O-covered Mo(110) (0.50 ML, threefold sites, 2×1), surface Mo atom (bonded to O and 10 Mo, and to N of the adsorbate; 1.0 Å below the adsorbate-free surface's top heavy atom) beside intact adsorbed Ti(NMe2)4, at a coverage of 0.89/nm² by PBEsol ΔSCF on r²SCAN+rVV10 geometries (remark: its lab check passed, but had no case like this; at best metastable, as a reacted form is lower) -> binding energy of the Mo 3d5/2 photoemission line (zero at the Fermi level, calibrated using one measured line) 228.16 eV, molybdenum 3d5/2 core-electron binding energy shift (ΔCEBE) from the same level in the substrate 0.26 eV
HfO2(001) (monoclinic, clean surface), Mo atom (bonded to 6 F, and to O of the surface) of intact adsorbed MoF6, at a coverage of 0.95/nm² by HSE06 ΔSCF on r²SCAN+rVV10 geometries (remark: its lab check passed, but had no case like this; the surface is metastable, as it has a lower form; partly dissociated, with a bond stretched by over 18%; its calibration, in a metal, may not carry over; at best metastable, as a reacted form is lower; a bond of the surface opens; less sure, as electrons probably drifted into a level that the hole pulls down; functionals disagree widely; less sure for a transition metal in a compound) -> Mo 3d5/2 binding energy (referenced to the vacuum level of the adsorbate-free surface, calibrated to one measured line) 241.36 eV